When polar orthorhombic (Pca21) Hf0.5Zr0.5O2 with Gd on 6.25% of the cation sites and compensating vacancies on 1.56% of the O sites ((001) film at +2% biaxial strain, one quasi-random Hf15Zr15Gd2O63 cell, uniform polarization reversal with oxygen crossing the cation planes, through Pbcm) is calculated with r²SCAN+rVV10, the mean anion displacement relative to the cations is 0.732 Å and the average effective charge carried by an anion during switching is -2.08 e.
We ran HSE06 on r²SCAN geometries on an O atom (bonded to 2 Ga and 1 Zn at 1.81 to 1.96 Å) in amorphous Ga-Zn oxide (Ga:Zn = 2:1) (defect-free, quenched sample 3) (remark: such values missed their lab check; a learned potential made the glass) and found that its oxygen-17 quadrupolar coupling C_Q is 5.04 MHz.
When an O atom (bonded to 1 In, 1 Ga and 1 Zn; to 2 In, 1 Ga and 1 Zn without the defect; 2.62 Å from the defect) at an O vacancy with one H 3.7 Å away (charge -1; as H on metal; the missing O was bonded to 1 In, 1 Ga and 1 Zn; the metals nearest to the vacant site are In at 2.2 Å, In at 2.6 Å, Ga at 3.3 Å, Zn at 3.6 Å and Ga at 3.8 Å) in amorphous mixed oxide of indium, gallium and zinc in the atomic proportions 2:1:1 is calculated with r2SCAN meta-GGA (remark: such values missed their lab check; a learned potential made the glass; it may ionize in a larger cell; metals trap two of the electrons, and in HSE06 such forms are almost never as stable as charge +1; includes a lasting rearrangement of the glass), the oxygen-17 quadrupolar coupling C_Q is 6.20 MHz and the electric field gradient asymmetry parameter is 0.42.
When gaseous Cu(nacnac)(OH2) (name: aqua(N,N'-dimethyl-2,4-pentanediiminato)copper) is calculated with r²SCAN-D4//ωB97X-D3(BJ) (remark: not checked against measurements; the ion is at best metastable; a dipole-bound anion wouldn't show in this basis), the adiabatic electron affinity (AEA) with the anion as a loose complex of fragments is 0.10 eV.
We ran ωB97M-V//ωB97X-D3(BJ) on the product complex for the gas-phase ligand-exchange reaction TiH2F2 + SiH4 → TiH3F + SiH3F (in the singlet electronic state) (remark: not checked against measurements) and found that its ΔH_298 with respect to the isolated reactants is 64.3 kJ mol⁻¹.
We ran r²SCAN+rVV10 on Au/Cu(100) (single adatom, 1.5% biaxial tensile strain) and found that its shortest distance to an Cu atom at the most stable adsorption site is 2.53 Å, its height h at the preferred adsorption site, above the top atom of the clean surface is 1.75 Å, its QTAIM (Bader) charge at the minimum-energy site is -0.40 e and its adatom local spin magnetic moment, magnitude, by Hirshfeld analysis at the energetically most favorable site is 0.00 μB.
When an O atom (bonded to C and Si, and to Zr of the surface; accepting an H bond from O; one of 3 alike) of intact adsorbed Si(nPr)(OMe)3 on hydroxylated (-111) surface of monoclinic ZrO2 with 4.5 bridging OH groups per nm² (coverage = 0.75/nm2) is calculated with HSE06 ΔSCF on r²SCAN+rVV10 geometries (remark: its lab check passed, but had no case like this; a bond of the surface opens), the BE(O 1s) relative to E_vac of the surface prior to adsorption (single-line experimental calibration) is 537.42 eV and the O 1s CLS relative to the substrate component is 2.79 eV.
We ran optB88-vdW//rev-vdW-DF2 on AlI3* dissociation to AlI2* and I* on the Al/Sc-terminated Al3Sc(111) surface at a preadsorbed Al coverage of 16.4 nm⁻² (A = 1.16 nm²) (remark: the same calculation in rev-vdW-DF2 missed its lab check on clean surfaces' barriers; the surface itself rearranges; the layer rearranges into a lower form than its reference; an adsorbed state may be short-lived; counts from the reactant's rearranged layer; the top lies below the separated reactants or products) and found that its reaction barrier measured from the adsorbed reactant is -0.02 eV.
When the gas-phase protolysis Ti(N(CH3)2)2Cl2 + HCOOH → Ti(N(CH3)2)2(HCOO)Cl + HCl is calculated with ωB97X-D3(BJ), the Ti-O bond length in the first product (bond formed by the reaction) is 2.12 Å, the Mayer bond order of the new Ti-O bond in the first product is 1.02, the Hirshfeld atomic charge of titanium in product 1 is 0.49 e, the H-Cl distance (new bond, second product) is 1.28 Å and the Mayer bond order of the new H-Cl bond in the second product is 0.99.
When neutral hydrolysis of the Ta–N bond of TaO(OH)2-NHTaO(OH)2 (a model cluster for the oxidized tantalum nitride surface) in water (hydrolytic cleavage in neat water with 3 additional explicit waters) is calculated with ωB97M-V/C-PCM//B3LYP-D4 (remark: this method missed its lab check; includes the metal's uptake of water; the metal may hold too few waters; forms with a further bridge, which can be much lower, were left out), the ΔG of the reactant complex vs. separated reactants (25 °C) is -157.1 kJ mol⁻¹, the activation free energy ΔG‡ for breaking the Ta-N bond at 25 °C (referenced to infinitely separated reactants) is -101.0 kJ mol⁻¹ and the G_rel of the product complex (25 °C, reference: infinitely separated reactants) is -198.9 kJ mol⁻¹.
We ran HSE06 on r²SCAN geometries on an O atom (bonded to 1 Ga and 3 Zn at 1.88 to 2.14 Å) in amorphous Ga-Zn oxide (Ga:Zn = 1:1) (defect-free, quenched sample 7) (remark: such values missed their lab check; a learned potential made the glass; the sign means little, as η is near 1) and found that its oxygen-17 quadrupolar coupling C_Q is 1.73 MHz.
We ran DD-r²SCAN on a sulfur–lithium defect pair (S_O–Li_i) in alpha-quartz silicon(IV) oxide (total magnetization (μB): 0 for q = +1, 1 for q = 0) (remark: one charge is never the lowest (negative U); the pair isn't bound at some charges; one vibration describes it poorly; from an extrapolated curve; such barriers missed their lab check, and real ones can be far lower) and found that its E_b,n (classical, CC diagram, q = +1 before capture) is 0.44 eV, its Marcus barrier height for electron trapping at the defect with charge +1 is 0.31 eV and its nonradiative hole capture barrier in the Marcus approximation, charge state 0 before capture is 0.99 eV.